Formula  Case  Theory  Remark  Bonded O–Ru distance [angstrom]  Vertical offset Δz from the highest non-H atom of the pre-adsorption surface [angstrom]
Si0.5Ge0.5(100), with OH on each dimer's Si and H on its Ge, on alternate sides of the row  O atom (bonded to Ru; one of 2 alike) of intact adsorbed RuO4, coverage 0.82 per nm²  r²SCAN+rVV10  one random arrangement of the alloy; at best metastable, as a reacted form is lower; a bond of the surface opens  1.67  2.8